First-principles data

With r2SCAN+rVV10, we obtain for h-MgO (P6_3/mmc, hexagonal) a crystallographic density Dx of 3.07 g/cm³. As measured, MgO (periclase, Fm-3m) has a density of 3.5 g/cm³.
With r2SCAN, we obtain for Cu1 O10 U3 (P-1, triclinic) a crystallographic density Dx of 7.56 g/cm³, a formation energy with respect to competing phases of -5 meV per atom and an atomisation energy per atom of 6.37 eV per atom.
Calculations on Cr1 O4 Sb1 (P-42_1m, tetragonal) with r2SCAN+U yield a crystallographic density Dx of 6.07 g/cm³ and a formation energy with respect to competing phases of -117 meV per atom.
With PBE, we obtain for BeMnO3 (R-3c) a crystallographic density Dx of 4.42 g/cm³ and an atomisation energy per atom of 5.37 eV per atom.
With r2SCAN, we obtain for La1 Ru1 Si2 (P2_1/m, monoclinic) a crystallographic density Dx of 6.42 g/cm³, a formation energy with respect to competing phases of -28 meV per atom, an atomisation energy per atom of 5.77 eV per atom and a density of states at the Fermi level of 0.42 per eV per atom.
With r2SCAN+rVV10, we obtain for CsTlF2 (R-3m) a crystallographic density Dx of 6.63 g/cm³, a formation energy with respect to competing phases of 45 meV per atom and an atomisation energy per atom of 3.59 eV per atom.
With r2SCAN, we obtain for N1 O2 V2 (Cc, monoclinic) a crystallographic density Dx of 5.02 g/cm³, an atomisation energy per atom of 6.02 eV per atom and a density of states at the Fermi level of 0.303 per eV per atom.
With r2SCAN+D4, we obtain for Ag2 Lu2 O1 Se3 (P2_1, monoclinic) a crystallographic density Dx of 8.12 g/cm³.
Calculations on Cs2CdGeTe4 (I-42m) with r2SCAN yield a crystallographic density Dx of 5.06 g/cm³, a formation energy with respect to competing phases of 3 meV per atom and an atomisation energy per atom of 2.68 eV per atom.
Calculations on Cs1 F2 Lu1 O1 (P4/mmm, tetragonal) with r2SCAN+rVV10 yield a crystallographic density Dx of 7.04 g/cm³, a formation energy with respect to competing phases of 149 meV per atom and an atomisation energy per atom of 5.56 eV per atom.
Calculations on Ba1 O6 Ta2 (P4/mmm, tetragonal) with r2SCAN yield a crystallographic density Dx of 7.77 g/cm³, a formation energy with respect to competing phases of 56 meV per atom and an atomisation energy per atom of 7.08 eV per atom. Measurements on Ba1 O6 Ta2 (hexagonal, P6/mmm) find a density of 7.65 g/cm³ (experimental density).
Calculations on Na3VNF5 (P-1) with r2SCAN+U yield a crystallographic density Dx of 2.84 g/cm³.
With PBE, we obtain for Ca1 F6 Sn2 (Pnnm, orthorhombic) a crystallographic density Dx of 2.81 g/cm³, a formation energy with respect to competing phases of 22 meV per atom and an atomisation energy per atom of 4.48 eV per atom.
Calculations on Be3 F2 O2 (Cmc2_1, orthorhombic) with r2SCAN+rVV10 yield a crystallographic density Dx of 2.86 g/cm³ and an atomisation energy per atom of 5.94 eV per atom.
Calculations on S4 Si1 Sr2 (Fd-3m, cubic) with r2SCAN+rVV10 yield a crystallographic density Dx of 3.15 g/cm³, a formation energy with respect to competing phases of 273 meV per atom and an atomisation energy per atom of 4.57 eV per atom. As measured, S4 Si1 Sr2 (monoclinic, P21/m) has a density of 3.18 g/cm³ (direct density measurement).
With r2SCAN, we obtain for YBeC2 (Pbam) a crystallographic density Dx of 4.70 g/cm³, a formation energy with respect to competing phases of 155 meV per atom, an atomisation energy per atom of 6.03 eV per atom and a density of states at the Fermi level of 0.18 per eV per atom.
Calculations on Cl2 V1 (Pnnm, orthorhombic) with r2SCAN+rVV10 yield a crystallographic density Dx of 3.31 g/cm³ and an atomisation energy per atom of 4.25 eV per atom. As measured, Cl2 V1 (P-3m1) has a cohesive energy of 3.98 eV per atom (heats of formation). As measured, Cl2 V1 (hexagonal, P-3m1) has a density of 3.09 g/cm³.
With r2SCAN, we obtain for Ba2 Br4 Cs3 Sb1 (R-3m, rhombohedral) a crystallographic density Dx of 4.00 g/cm³, a formation energy with respect to competing phases of 11 meV per atom and an atomisation energy per atom of 3.33 eV per atom.
Calculations on B2 S1 Se1 (P2/m, monoclinic) with r2SCAN+rVV10 yield a crystallographic density Dx of 3.67 g/cm³, a formation energy with respect to competing phases of 19 meV per atom and an atomisation energy per atom of 4.92 eV per atom.
With r2SCAN+U, we obtain for Co1 O2 Rb1 (Ima2, orthorhombic) a crystallographic density Dx of 4.44 g/cm³ and a formation energy with respect to competing phases of 16 meV per atom. In the lab, Co1 O2 Rb1 (orthorhombic, Pbca) shows a density of 4.46 g/cm³ (powder, directly measured, not X-ray density).
With r2SCAN, we obtain for LaHg2F7 (Immm) a crystallographic density Dx of 8.12 g/cm³, a formation energy with respect to competing phases of 108 meV per atom and an atomisation energy per atom of 3.76 eV per atom.
Calculations on Be2 Sc1 (P6/mmm, hexagonal) with PBE yield a crystallographic density Dx of 2.53 g/cm³, a formation energy with respect to competing phases of 110 meV per atom, an atomisation energy per atom of 3.90 eV per atom and a density of states at the Fermi level of 0.55 per eV per atom.
Calculations on GdTaN2 (P63/mmc) with PBE yield a crystallographic density Dx of 12.21 g/cm³, an atomisation energy per atom of 6.96 eV per atom and a density of states at the Fermi level of 0.05 per eV per atom.
With r2SCAN+rVV10, we obtain for Ba2 In6 Se11 (P1, triclinic) a crystallographic density Dx of 5.26 g/cm³, a formation energy with respect to competing phases of 57 meV per atom and an atomisation energy per atom of 3.68 eV per atom.